[PET-OMat-S (machine-learned potential)] CoPtNi2Si4 (Pm), -2% uniaxial strain along [100]: volume = 12.8 Å³ per atom
[r²SCAN] Ba2PtNi3 (R-3m): volume = 18.7 Å³ per atom